Crystal	Space group	System	Theory	Result
SbGaP2	Pmmn	-	PBEsol	mean atomic volume 18.9 Å³/atom
InSbSe2Te	R3m	on the lattice of BiSbSe2Te	PBE+D3(BJ)	calculated energy band gap 0.45 eV